When As on Si's site next to a vacancy of Si in 4H-SiC (P63mc) (4H polytype, charge -3, on the Si site with 4 C at 1.88 to 1.89 Å and the Si site with 4 C at 1.89 to 1.90 Å, atom: C with 2 Si at 1.79 Å and 1 As at 1.82 Å, 1.8 Å from the defect) is calculated with PBEsol ΔSCF on r²SCAN geometries (remark: such values missed their lab check), the ΔE$_B$(C 1s) relative to the same site in the perfect lattice is -1.98 eV and the C 1s core-level binding energy shift relative to the average over C sites in the perfect crystal is -2.00 eV. When a Ga atom (bonded to 4 O at 1.80 to 1.89 Å) (the highest in coupling of 3 such) in amorphous In-Ga-Zn oxide (In:Ga:Zn = 2:1:2) (defect-free, quenched sample 6) is calculated with r2SCAN meta-GGA (remark: such values missed their lab check; a learned potential made the glass), the ⁷¹Ga quadrupolar coupling constant C_Q is 17.9 MHz and the EFG asymmetry parameter η is 0.65. We ran r²SCAN ΔSCF on r²SCAN+rVV10 geometries on a surface O atom (bonded to H and Ti, and to Ti of the adsorbate; 0.3 Å above the adsorbate-free surface's top heavy atom) beside the adsorbed product of the step O-H* + TiBr4 → O-TiBr3* + HBr on hydroxylated anatase TiO2(001), with 4.7 terminal OH per nm² (coverage 0.78 per nm²) (remark: its lab check passed, but had no case like this; the real surface's full reconstruction is left out; the product may have lower forms) and found that its binding energy E$_b$ of the oxygen 1s level with respect to the vacuum level of the surface without adsorbates (calibrated to one measured line) is 537.32 eV, its ΔE$_B$(O 1s) relative to the substrate line is 1.67 eV, its O 1s initial-state shift vs. the substrate line is 0.52 eV and its O 1s XPS shift due to final-state effects, measured from the substrate's own peak is 1.15 eV. We ran optB88-vdW//rev-vdW-DF2 on the CoH(PF$_3$)$_4$ adsorbate on the Co/Si-terminated CoSi(100) slab with a pre-existing Si adlayer of 14.1 atoms nm⁻² (surface cell area 1.56 nm²) (remark: the same calculation in rev-vdW-DF2 missed its lab check on clean surfaces) and found that its energy of adsorption (negative = exothermic) is -0.85 eV and its weakening of adsorption relative to the clean surface (positive if weaker) is 0.09 eV. We ran HSE06 hybrid DFT on the Br$_{\mathrm{O}}$ defect in alpha-BeO (remark: the host's gap may be too narrow; this method missed its lab check) and found that its (+/−) CTL above the VBM is 8.25 eV and its (+/−) CTL below the CBM is 1.32 eV. When the Ir$_{\mathrm{Al}}$ defect in ordered In$_{0.25}$Al$_{0.75}$As (No. 215) (ordered phase of the alloy) is calculated with HSE06 hybrid DFT (remark: spin-orbit coupling matters here, and is left out; less sure for a partly filled d or f shell), the (+/0) CTL above the VBM is 0.64 eV, the (+/0) CTL below the CBM is 1.51 eV, the (0/−) CTL above the VBM is 1.42 eV, the (0/−) CTL below the CBM is 0.73 eV, the (−/2−) CTL above the VBM is 1.82 eV and the (−/2−) CTL below the CBM is 0.33 eV. When diffusion of the interstitial C along the coincidence interface of Si-terminated CoSi2(111) with bcc Ta(110) (matched at 5:8 surface cells, rotated by 24.7°, Ta strained by 0.5% and -1.5%) is calculated with DFT (PBEsol) (remark: the same calculation in r2SCAN missed its lab check; an idealized interface; the defect probably lies lower away from the interface), the migration energy along [$\bar{1}$01] is 1.34 eV and the migration energy along [1$\bar{2}$1] is 1.34 eV. When the reaction IrCl(CO)3* → Ir(CO)3* + Cl* on Ir(111) precovered with 15.5 Zn per nm² (1.03 nm² cell) is calculated with harmonic transition-state theory on RPBE//rev-vdW-DF2 (remark: it may split as it lands; DFT didn't follow the whole path; may be too fast, as any rise to the separated fragments isn't counted), the log₁₀ of the forward rate constant k$_f$ (s⁻¹) at 200 °C is 11.0, the log₁₀ of the forward rate constant k$_f$ (s⁻¹) at 300 °C is 11.3 and the log₁₀ of the forward rate constant k$_f$ (s⁻¹) at 400 °C is 11.5. When the reaction Al-O + NH3 → Al-NH2 + H-O of one molecule with one Al-O bond in amorphous Al$_3$O$_3$N network (at one 1.78 Å bond picked for a low transition state and for a low product, with the attacked Al bonded to 4 O and 1 N, and the leaving O to 3 Al at angles of 131° and 134° to the bond) is calculated with rev-vdW-DF2 on r²SCAN+rVV10 geometries (remark: the same calculation in r2SCAN+rVV10 missed its lab check on reaction energies; a learned potential made the glass; other bonds change too; the search is unsure in glasses with a metal; the attacked bond doesn't fully break), the Δ$_r$E relative to the infinitely separated molecule and glass, negative if exoergic is 0.40 eV. When the product complex for the gas-phase ligand-exchange reaction WBr5 + AlCl3 → WBr4Cl + AlBrCl2 (spin multiplicity 2) is calculated with PW6B95-D3(BJ)//ωB97X-D3(BJ) (remark: not checked against measurements; strong spin-orbit coupling is left out), the enthalpy minus the summed enthalpies of the isolated reactants, all at 298 K is -107.1 kJ mol⁻¹. When random substitution of aluminum by ruthenium in Al (No. 225) (c = 2.9/100 per lattice site) is calculated with DFT (PBEsol), the density of states at the Fermi level is 0.39 states/(eV atom). We ran r2SCAN meta-GGA on an O atom (bonded to 4 In; 2.93 Å from the defect) at an O vacancy holding two H (charge +2; as one H on metal and a hydroxyl; the missing O was bonded to 4 In; nearest metals In at 1.9 Å, In at 2.4 Å, In at 2.5 Å, In at 2.9 Å and Zn at 3.5 Å) in amorphous In-Zn oxide (In:Zn = 2:1) (remark: such values missed their lab check; a learned potential made the glass) and found that its C_Q(¹⁷O) is 2.57 MHz and its EFG asymmetry parameter η is 0.12. We ran PBE0-D3(BJ)//ωB97X-D3(BJ) on the gas-phase dissociative ionization e⁻ + YCl2(SMe) → YCl2 + SMe⁺ (rearranged) + 2 e⁻ (remark: not checked against measurements) and found that its reaction threshold energy from thermochemistry at 0 K is 11.69 eV. We ran r²SCAN ΔSCF on r²SCAN+rVV10 geometries on a surface O atom (bonded to H and 2 Zn; accepting an H bond from O; 0.1 Å above the adsorbate-free surface's top heavy atom) beside the adsorbed product of the step O-H* + Ta(NMe2)5 → O-Ta(NMe2)4* + HNMe2 on hydroxylated (0001) surface of wurtzite ZnO with 5.6 bridging OH groups per nm² (adsorption density 0.92 nm⁻²) (remark: its lab check passed, but had no case like this; the slab has an unscreened polarization field; the slab's own field lowers the top's lines by roughly 0.2 eV against the substrate's; the product may have lower forms) and found that its binding energy E$_b$ of the oxygen 1s level with respect to the vacuum level of the surface without adsorbates (calibrated to one measured line) is 534.39 eV, its ΔE$_B$(O 1s) relative to the substrate line is 1.11 eV and its O 1s initial-state shift vs. the substrate line is 0.18 eV. When the surface reaction SiHCl$_3$_ad → SiCl$_3$_ad + H_ad on Si-terminated TaSi$_2$(10$\bar{1}$2) in the presence of 6.5 coadsorbed I per nm² (surface cell area 1.53 nm²) is calculated with r²SCAN+rVV10//rev-vdW-DF2 (remark: the same calculation in rev-vdW-DF2 missed its lab check on clean surfaces' barriers; the barrier may be too high, as the path starts above the reactants' lowest state; the surface itself rearranges; the layer rearranges into a higher form than its reference, and a lower one may exist; the search may have missed a lower arrangement of the layer), the E$_{TS}$ relative to the gas-phase reactant is 2.83 eV. We ran ωB97M-V/SMD//B3LYP-D4 on the aqueous cleavage of the Si-O bond of Si(CH3)2-O in the ring Si(CH3)2O(SiH2O)3 (a cluster model of a low-k organosilicate) by water (helped by H3PO4) (3 more waters included explicitly, 1 mol dm⁻³ etchant, proceeds directly with no adduct) (remark: this method missed its lab check) and found that its E$_{elec}$(RC) rel. to isolated reactants is -37.9 kJ mol⁻¹, its electronic energy of the transition state relative to the separated reactants (Si-O forms, Si-O breaks and 2 H transfers) is 45.9 kJ/mol and its electronic energy of the post-reactive complex measured from the reactants at infinite separation is -32.0 kJ mol⁻¹. We ran harmonic transition-state theory on r²SCAN+rVV10//rev-vdW-DF2 on the reaction Al(C2H5)3* → Al(C2H5)2* + C2H5* on Al-terminated RuAl(100) precovered with 1.9 chd per nm² (1.61 nm² cell, chd: 1,3-cyclohexadiene) (remark: the same calculation in rev-vdW-DF2 missed its lab check on clean surfaces' barriers; the barrier may be too high, as the path starts above the reactants' lowest state; may be too fast, as any rise to the separated fragments isn't counted) and found that its log₁₀ of the forward rate constant k$_f$ (s⁻¹) at 200 °C is -0.4, its log₁₀ of the forward rate constant k$_f$ (s⁻¹) at 300 °C is 2.1, its log₁₀ of the forward rate constant k$_f$ (s⁻¹) at 400 °C is 3.9 and its log10 of the reactive sticking probability at 300 °C, assuming no blocking by the layer is -1.5. When the Ge$_{\mathrm{Zn}}$ defect in TeZn (neutral point defects, number density 1·10²⁰ cm⁻³) is calculated with r²SCAN + T-matrix and Boltzmann transport (remark: this method missed its lab check), the lattice thermal conductivity (LTC) at T = 200 K is 10.1 W/mK, the lattice thermal conductivity (LTC) at T = 400 K is 5.81 W/mK and the lattice thermal conductivity (LTC) at T = 600 K is 4.04 W/mK. We ran ωB97M-V/SMD//B3LYP-D4 on the third transition state (TS3) in the aqueous cleavage of the Si-Si bond of Si(SiH$_3$)F$_2$-SiH$_3$, a cluster model of silicon, by HF$_2$⁻ (1 further explicit water, etchant at 1 mol/L, associative path; at this point: Si-F forms and 2 H transfers) and found that its IAO partial charge of the central Si is 1.65 e, its intrinsic atomic orbital (IAO) charge of the departing silicon is -0.19 e and its Si-F Wiberg bond order (forming bond) is 0.12. When interstitial N in Al2SbAs (P-4m2) (an ordered alloy) is calculated with DD-RSH-CAM (remark: a lower state may be missing; this method missed its lab check), the upper limit of the stable charge-state range is 1 e and the minimum stable charge state is -3 e. We ran HSE06 hybrid DFT on technetium on the gallium site in IGZO (InGaZnO4) (#10) (Ga and Zn ordered in rows, charge +1, spin 3/2, about Cs symmetry, nucleus: Tc with 5 O at 1.89 to 2.09 Å, part of the defect and with the most spin) and found that its Voronoi atomic spin population ρ is 2.333 electrons, its N$_s$↑ − N$_s$↓ in the atom's PAW sphere is 0.009 electrons, its PAW-sphere p spin population of the atom is 0.013 electrons, its d-orbital spin population in the atom's PAW sphere is 2.195 electrons and its atomic f spin population ρ$_f$ (PAW sphere) is 0.002 electrons. When Ru(chd)(CO)$_3$* → Ru(CO)$_3$* + chd* on Ru(10$\bar{1}$5) (chd: 1,3-cyclohexadiene) is calculated with optB88-vdW//rev-vdW-DF2 (remark: the same calculation in rev-vdW-DF2 missed its lab check; the barrier may be far too high, as the path may not begin at the reactant's lowest pose; it probably has a faster way to split; DFT didn't follow the whole path), the barrier height from the adsorbed reactant to the transition state is 1.21 eV. When a P vacancy near the interface of pseudomorphic In0.5Ga0.5As on InP(001) (2.3 Å into the InP from interface 1, at a site bonded to 4 In) is calculated with HSE06 hybrid DFT (remark: one site in one model; one charge is only metastable; this method missed its lab check), the +1/0 CTL relative to the In$_{0.5}$Ga$_{0.5}$As VBM is 0.67 eV, the (+1/0) charge transition level below the CBM of In$_{0.5}$Ga$_{0.5}$As is -0.15 eV, the +1/0 CTL relative to the InP VBM is 1.13 eV, the (+1/0) charge transition level below the CBM of InP is 0.19 eV, the +1/-1 CTL relative to the In$_{0.5}$Ga$_{0.5}$As VBM is 0.59 eV and the (+1/-1) charge transition level below the CBM of In$_{0.5}$Ga$_{0.5}$As is -0.07 eV. When RuCp2 adsorbed on bare Cu(110) (coverage 0.93 per nm², intact) is calculated with r²SCAN+rVV10 (remark: partly dissociated, with a bond stretched by over 18%), the sum of the net atomic Bader charges over the adsorbate is -0.50 e and the change in work function on adsorption (ΔΦ) is -1.07 eV. We ran HISS on an interfacial As dangling bond (two Ga and one As back-bond) in Al2O3 on As-terminated GaAs(001) (1.6 Å into the GaAs from interface 2, the lower As-terminated (001) face of GaAs against Al2O3, total charge 0, reaction: As• + NH3 → As-NH2 + H) (remark: one path at one site in one model; the released atom ends up bonded, not free; an end point may not be fully relaxed; the path dips below its start; the reactants have a lower arrangement; not checked against measurements) and found that its energy of reaction (final minus initial state) is -0.60 eV. When the Ti$_{\mathrm{Hf}}$-V$_{\mathrm{O}}$ complex in hafnon (HfO$_4$Si) (charge 0, atom: Ti with 7 O at 2.02 to 2.24 Å, part of the defect) is calculated with PBEsol ΔSCF on r²SCAN geometries (remark: such values missed their lab check, which had only other elements; less sure, as charge may have moved towards the hole), the Ti 2p binding energy minus that of titanium substituting for hafnium in charge state 0 is -0.92 eV. When the Si$_{\mathrm{La}}$-Y$_{\mathrm{La}}$ complex in hexagonal La$_2$O$_3$ (charge 0, spin 1/2, about Cs symmetry, nucleus: La with 7 O at 2.35 to 2.75 Å, 6.64 Å from the atom with the most spin, mean of 2 alike) is calculated with HSE06 hybrid DFT (remark: this charge is never the stable one; the isotropic part lacks core polarization), the isotropic hyperfine constant a$_{iso}$ of ¹³⁹La is 13.5 MHz and the ¹³⁹La dipolar hyperfine term A$_{dip}$ (A∥ = A$_{iso}$ + 2A_dip) is -0.22 MHz. When the etch step (*O)3SiF + HF(g) + HF(g) → (*O)2SiF2 + *OH + HF(g) (HF breaking the Si-O back bond, with a second HF as the proton's relay; once the site has reacted with 1 HF) on bare (0001) surface of α-quartz SiO$_2$, capped by siloxane (Si–O–Si) bridges (1.44 nm² surface cell) is calculated with HSE06-D3(BJ)//r²SCAN+rVV10 (remark: r2SCAN+rVV10 missed its lab check on barriers; a better way to the gas may need less), the effective barrier (largest energy rise from an earlier to a later state along the pathway, including desorption) is 0.92 eV. We ran r2SCAN meta-GGA on an O atom (bonded to 4 In; 2.75 Å from the defect) at an O vacancy holding one H (charge +1; as H on metal; the missing O was bonded to 1 In and 2 Ga; nearest metals Ga at 1.6 Å, In at 2.5 Å, Ga at 2.8 Å, Ga at 2.8 Å and In at 3.2 Å) in a-In–Ga–Zn–O with cation ratio In:Ga:Zn = 2:3:1 (remark: such values missed their lab check; a learned potential made the glass; includes a lasting rearrangement of the glass) and found that its C_Q(¹⁷O) is 1.37 MHz and its EFG asymmetry parameter η is 0.73. We ran r²SCAN+rVV10 on a shorted capacitor of tetragonal (P4mm) PbZr0.5Ti0.5O3 (001) between Rh-ended RhAl(001) electrodes (17 cation planes thick, ending in PbO, ordered alloy, CsCl-type RhAl strained to fit the film, abrupt single-domain model) (remark: not checked against measurements; the electrode is strained by up to 5.2%) and found that its out-of-plane electric field E$_{film}$ (negative if opposed to the polarization P) is -1.2 MV/cm. We ran rev-vdW-DF2 on SiH$_3$Br(ads) on the mixed Mo–Si termination of tetragonal MoSi$_2$(110) and found that its shortest interfacial Si–Mo bond, adsorbate Si to surface Mo is 2.52 Å, its shortest interfacial H–Mo bond, adsorbate H to surface Mo is 1.81 Å, its shortest interfacial Br–Mo bond, adsorbate Br to surface Mo is 2.73 Å, its longest intra-adsorbate Si-H bond length is 1.77 Å and its Si–Br bond length in the adsorbate is 2.62 Å. When an O atom (bonded to 3 Ga and 1 Zn at 1.85 to 2.24 Å) in amorphous In-Ga-Zn oxide (In:Ga:Zn = 1:4:1) (defect-free, quenched sample 6) is calculated with r2SCAN meta-GGA (remark: such values missed their lab check; a learned potential made the glass), the C_Q(¹⁷O) is -4.42 MHz and the EFG asymmetry parameter η is 0.31.